NaGaCr4S8 (space group F-43m) / DFT (r2SCAN) / centroid of the occupied S 3p PDOS (E_VBM = 0): -2.59 eV
F4GeZn (space group P-1, no. 2) / r2SCAN+rVV10 / shear modulus G: 21.0 GPa / Young's modulus: 51.3 GPa / Poisson ratio (ν): 0.22 / crystallographic density Dx: 4.53 g/cm^3 / bulk modulus −V(∂P/∂V): 27.7 GPa / universal anisotropy index (5G_V/GR + KV/KR − 6): 1.2
Pt6RhSb (space group P4/mmm, no. 123) / DFT (r2SCAN) / DOS(EF): 1.01 per eV per atom
PaPu3Se8Tl3 (space group R-3m, no. 166) / r2SCAN+rVV10 / hole effective mass in the ab plane: 25 mₑ